Simulation summary

In8As7Sb [P-4m2], silicon-on-indium substitution (next to 3 As and 1 Sb), sublattice concentration 1/16
functional: HSE06 hybrid DFT
calculated gap between filled and empty levels: 0.000 eV

KAgOsCl6 [P312]
functional: HSEsol
calculated gap between filled and empty levels: 1.641 eV
largest spin moment on one atom: 1.592 μB